crystal, case, theory, remark, 0 K thermochemical threshold energy [eV]
the gas-phase dissociative electron attachment e⁻ + NiCl → Ni + Cl⁻, -, B2GP-PLYP-D3(BJ)//ωB97X-D3(BJ), not checked against measurements; the double hybrid and the other functionals disagree; spin-contaminated; an electronic state is unsure, -0.68
the gas-phase dissociative ionization e⁻ + ZnCl(OH) → ZnCl⁺ + OH + 2 e⁻, -, CCSD(T)//ωB97X-D3(BJ), not checked against measurements, 13.16
CH3CHF⁺ + F + 2e⁻ channel in electron ionization of gaseous CH3CHF2, "parent molecule: 1,1-difluoroethane", CCSD(T)//ωB97X-D3(BJ), -, 13.06
gas-phase dissociative ionization e⁻ + Si(OH)(OMe)2 → Si(OMe)2⁺ + OH + 2 e⁻, -, PBE0-D3(BJ)//ωB97X-D3(BJ), not checked against measurements, 11.82